Computed values

We ran TASK on r2SCAN geometries on F-43m 3C-SiC with Sb impurities filling 6.25% of the Si sites (N_Sb = 3.0×10²¹ cm⁻³) (periodic charge-neutral doping, pristine r2SCAN lattice constants, SOC not included) (remark: not checked against measurements) and found that its mean energy of the Sb s level in the conduction band (above the valence band edge) is 5.20 eV, its bottom of the Sb s level in the conduction band (above the valence band edge) is 4.67 eV, its top of the Sb s level in the conduction band (above the valence band edge) is 5.43 eV, its filling of the Sb s level in the conduction band is 0.0 % and its share on Sb of the Sb s level in the conduction band is 34 %.
When F-43m 3C-SiC with Sb impurities filling 3.12% of the Si sites (N_Sb = 1.5×10²¹ cm⁻³) (periodic charge-neutral doping, pristine r2SCAN lattice constants, SOC not included) is calculated with TASK on r2SCAN geometries (remark: not checked against measurements), the mean energy of the Sb s level in the conduction band (above the valence band edge) is 5.11 eV, the bottom of the Sb s level in the conduction band (above the valence band edge) is 4.79 eV, the top of the Sb s level in the conduction band (above the valence band edge) is 5.40 eV, the filling of the Sb s level in the conduction band is 0.0 % and the share on Sb of the Sb s level in the conduction band is 32 %.